Simulation summary

1. Cd₄HgS₄Se (space group R3m), (112̄0) facet, 8.3 Å film: PBEsol surface energy per unit area 0.36 J/m²
2. MgCu2Se2 (space group R-3m), (11-20) surface, 3.9 Å film: r2SCAN+D3(BJ)-ATM surface energy per unit area 0.53 J/m²
3. CsAuI₄O₁₂ (space group C2), Vac(I)⁰ (site 1 of 2), 36-atom cell, from the pure elements: PBEsol defect formation energy 3.74 eV
4. Li₂Mg₂BiAs (space group P4̄m2), Sn(Bi), 25% Sn: r²SCAN lattice constant a 4.506 Å, lattice parameter c 6.595 Å, average nearest-neighbor distance at the 8-coordinate dopant site 2.827 Å, relative variation of the volume per atom -0.724 %
5. SrPd₃CuB (space group P6/mmm), Vac(Pd)⁰, 36-atom cell, from the pure elements: r²SCAN defect formation energy 2.26 eV
6. TiPd₂ (space group I4/mmm), (001) facet, 17.2 Å film: r²SCAN avg. NN distance rNN 2.665 Å, film thickness measured between the outermost atomic centers 15.74 Å, closest atom–atom distance 2.645 Å
7. BeCd₂ZnTe₄ (space group Cm): r²SCAN conduction-band effective mass 0.13 m_e
8. LaRhSb2 (space group P4/nmm), (100) surface, 13.1 Å film: r2SCAN+D3(BJ) work function φ 3.67 eV
9. In₂HfSiO₇ (space group Cm): PBEsol bulk modulus B 123 GPa
10. Y6Sb5Se (space group C2/m), As substituting for Sb (site 2 of 3), 1 in 15: PBEsol substitutional energy -0.67 eV
11. BiSbSeTe2 (space group Cm): HSE06+D3(BJ) (remark: doubtful: it includes the strain energy of another functional's geometry) formation energy from the elements -0.24 eV/atom
12. calcium indium oxide (space group Cmcm), N(O) (next to 2 Ca and 3 In), 1 in 16: r²SCAN lattice constant a 3.216 Å, lattice parameter b 10.65 Å, lattice parameter c 10.40 Å, average nearest-neighbor distance at the 5-coordinate dopant site 2.334 Å, relative variation of the volume per atom 0.680 %